| Formula | Symmetry | Case | Theory | Remark | Result |
|---|---|---|---|---|---|
| orthorhombic Sn₄AuPd₅ | No. 71 | - | DFT-PBEsol | - | DOS near EF (about ±0.2 eV) 0.374 states/eV per atom |
| trigonal SnGe₄Si₇ | No. 156 | - | r2SCAN+SOC | doubtful: it includes the strain energy of another functional's geometry | formation energy from the elements 0.07 eV atom⁻¹ |
| Y3Ru2Al | P4/mmm | on the lattice of Y3Ru2In | DFT-HSE06 | - | C33 101.0 GPa; C44 45.08 GPa; VRH Poisson's ratio 0.253; longitudinal sound speed in the polycrystalline material 4.684 km s⁻¹; speed of sound (shear waves, polycrystal) 2.692 km s⁻¹; elastic Debye temperature θD 318.6 K |
| trigonal CuNi₂Sc₃ | No. 164 | -1.6% isotropic strain within the (0001) plane | DFT-r2SCAN | - | strain perpendicular to the (0001) plane 1.498 % |